Computed values

Task: estimate the HSE06 on r2SCAN geometries result for an O atom (bonded to 4 In at 2.03 to 2.50 Å) in amorphous 10:1:1 indium-gallium-zinc oxide (defect-free, melt-quenched sample 6) (remark: such values missed their lab check; a learned potential made the glass).
Answer: ¹⁷O NMR quadrupolar coupling parameter C_Q -3.12 MHz